Calculated properties

Calculations on the point defect v<sub>Ru</sub><sup>0</sup> in Ru<sub>2</sub>CuZn<sub>9</sub> (P4/mmm, #123) (supercell size: 48 atoms, reference: pure elements) with r²SCAN yield a ΔE<sub>f</sub> of 0.71 eV.
Calculations on Cr substituting for V in VAgGa (P4/nmm) (1 in 8) with r2SCAN+rVV10 yield a substitution energy E<sub>sub</sub> of 0.50 eV.
Calculations on the point defect Ge<sub>C</sub> (site 2 of 3) in Zr<sub>4</sub>Ta<sub>2</sub>C<sub>5</sub> (C2/m, #12) (1/15 substitution) with r2SCAN+SOC (remark: doubtful: it includes the strain energy of another functional's geometry) yield a substitution energy E<sub>sub</sub> of 3.07 eV.
With HSEsol, we obtain for the (110) surface of FeRh5Ga4 (P4/mmm) (8.4 Å film) a density of states N(E) averaged over approximately E<sub>F</sub> ± 0.2 eV of 0.320 states/eV per atom, a near-E<sub>F</sub> spin polarization of -5.27 % and a maximum site-projected spin moment of 3.713 μ_B.